{"compound": "monoclinic Ga2O3", "system": "Ga-site Os (OsGa), charge +1, spin 1, on the Ga site with 6 O at a mean 2.00 Å, about Cs symmetry, nucleus: O with 3 Ga at 1.90 to 2.17 Å and 1 Os at 1.98 Å, 1.98 Å from the atom with the most spin", "method": "HSE06 hybrid DFT", "principal component of A(¹⁷O) with the smallest absolute value [MHz]": -3.03, "oxygen-17 hyperfine interaction tensor eigenvalue with the middle absolute value [MHz]": -4.91, "oxygen-17 hyperfine interaction tensor eigenvalue farthest from zero [MHz]": 6.38, "core spin-polarisation contribution to A_iso(¹⁷O) [MHz]": 3.21}
{"compound": "m-HfO2", "system": "S–Si complex (SO–SiHf), charge -1, spin 1/2, on the O site with 4 Hf at a mean 2.20 Å, about C1 symmetry, nucleus: O with 4 Hf at 2.13 to 2.34 Å, 5.01 Å from the atom with the most spin", "method": "HSE06 hybrid DFT", "remark": "this charge is never the stable one", "principal component of A(¹⁷O) with the smallest absolute value [MHz]": -6.25, "oxygen-17 hyperfine interaction tensor eigenvalue with the middle absolute value [MHz]": -6.29, "oxygen-17 hyperfine interaction tensor eigenvalue farthest from zero [MHz]": -11.1, "core spin-polarisation contribution to A_iso(¹⁷O) [MHz]": 0.99}
{"compound": "α-quartz SiO2", "system": "B–Li complex (B_Si–Li_i), charge +1, spin 1/2, about C1 symmetry, nucleus: O with 2 Si at 1.60 to 1.63 Å, 2.51 Å from the atom with the most spin", "method": "HSE06 hybrid DFT", "principal component of A(¹⁷O) with the smallest absolute value [MHz]": 8.48, "oxygen-17 hyperfine interaction tensor eigenvalue with the middle absolute value [MHz]": 8.59, "oxygen-17 hyperfine interaction tensor eigenvalue farthest from zero [MHz]": -30.4, "core spin-polarisation contribution to A_iso(¹⁷O) [MHz]": 10.6}
{"compound": "monoclinic ZrO2", "space_group": "No. 14", "system": "Ge–vacancy complex (GeZr–VO), charge -1, spin 1/2, on the O site with 3 Zr at a mean 2.09 Å, about C1 symmetry, nucleus: O with 3 Zr at 2.07 to 2.16 Å, 2.93 Å from the atom with the most spin", "method": "HSE06 hybrid DFT", "principal component of A(¹⁷O) with the smallest absolute value [MHz]": -12.3, "oxygen-17 hyperfine interaction tensor eigenvalue with the middle absolute value [MHz]": -12.4, "oxygen-17 hyperfine interaction tensor eigenvalue farthest from zero [MHz]": -18.6, "core spin-polarisation contribution to A_iso(¹⁷O) [MHz]": 1.35}
{"compound": "α-Al2O3", "space_group": "R-3c", "system": "C on Al's site next to Ge on Al's site, charge -1, spin 1/2, about C3 symmetry, nucleus: O with 3 Al at 1.84 to 1.93 Å and 1 Ge at 1.89 Å, 1.89 Å from the atom with the most spin, mean of 3 alike", "method": "HSE06 hybrid DFT", "remark": "this charge is never the stable one", "principal component of A(¹⁷O) with the smallest absolute value [MHz]": -64.2, "oxygen-17 hyperfine interaction tensor eigenvalue with the middle absolute value [MHz]": -64.7, "oxygen-17 hyperfine interaction tensor eigenvalue farthest from zero [MHz]": -116, "core spin-polarisation contribution to A_iso(¹⁷O) [MHz]": 13.1}
{"compound": "HfZrO4", "space_group": "No. 7", "system": "Hf-site Co (CoHf), polar orthorhombic phase, Hf and Zr in alternate (001) planes, charge -1, spin 2, about C1 symmetry, nucleus: O with 1 Co at 2.01 Å, 1 Hf at 2.02 Å and 1 Zr at 2.13 Å, 2.01 Å from the atom with the most spin", "method": "HSE06 hybrid DFT", "principal component of A(¹⁷O) with the smallest absolute value [MHz]": -9.02, "oxygen-17 hyperfine interaction tensor eigenvalue with the middle absolute value [MHz]": -12.8, "oxygen-17 hyperfine interaction tensor eigenvalue farthest from zero [MHz]": -23.2, "core spin-polarisation contribution to A_iso(¹⁷O) [MHz]": 4.12}